DFT results

compound; symmetry; theory; shear modulus [GPa]; Young's modulus [GPa]
strontium pyroniobate; #46; r²SCAN; 69; 176
ZrSnSi2Se6; Pc; r2SCAN+rVV10; 19; 49
HfTaW2C; P4/mmm; GGA-PBEsol; 123; 318
MgAgAs; F-43m; r²SCAN; 11; 31